1. Si–N hydrolysis at SiF2-NH in cyclic SiF2NH(SiH2NH)2 (silicon nitride cluster model, aq, H3PO4-assisted), microsolvated by 3 extra waters, 1 mol/L etchant, associative route: r2SCAN-D4/SMD//B3LYP-D4 (remark: this method missed its lab check) relative Gibbs energy of adduct IM7 at 25 °C (separated reactants = 0) 17.7 kJ/mol, free energy of the seventh TS referenced to infinitely separated reactants (Si–N breaks) at 25 °C 22.6 kJ/mol, Gibbs free energy of the product complex relative to the separated reactants at 25 °C -36.0 kJ/mol